Si substituting for Ni at the (111) twin boundary in MnP-type NiSi, one antisite atom per 1.14 nm²
functional: RPBE
remark: not checked against measurements
segregation energy from a substitutional site in bulk NiSi (negative if bound) (most stable site): -1.17 eV